tetragonal Pb4HfTi3O12 (I4mm, #107); Meep, on r2SCAN with the gap of HSE06; metalens zone efficiency at 532 nm: 51 %
GeSe2 (I-42d), gap: G0W0, wavelength: 532, pitch: 239, height: 266; Meep, on r2SCAN with the gap of G0W0 from r2SCAN; metalens zone efficiency at 532 nm: 71 %
monoclinic Tl2Ta4O11 (C2/c, #15); Meep, on r2SCAN with the gap of HSE06; metalens zone efficiency at 532 nm: 58 %
orthorhombic Ba2SrO3 (Immm, #71); Meep, on r2SCAN with the gap of HSE06; metalens zone efficiency at 532 nm: 22 %